Computed values

crystal	system	functional	remark	isotropic ¹¹⁵In hyperfine coupling [MHz]	principal ¹¹⁵In hyperfine value (smallest in size) [MHz]	principal ¹¹⁵In hyperfine value (middle in size) [MHz]	principal ¹¹⁵In hyperfine value (largest in size) [MHz]
a-InGaZnO4 cooled at a rate of 3 × 10¹² K/s	In atom (neighbours O at 2.10, 2.17, 2.20, 2.20 and 2.48 Å; nearest metal Ga at 2.93 Å; 1.89 Å from the defect) at an O vacancy (charge +1; the missing O was bonded to 2 In and 1 Ga; nearest metals Ga at 1.7 Å, In at 1.9 Å, In at 2.4 Å, Zn at 3.2 Å and Zn at 3.3 Å)	DFT-r2SCAN	not checked against measurements; a learned potential made the glass; this method's Ga and In couplings were 30 to 70% too small in two measured radicals; the isotropic part lacks core polarization; this form is never the stable one in HSE06	1035	976	982	1147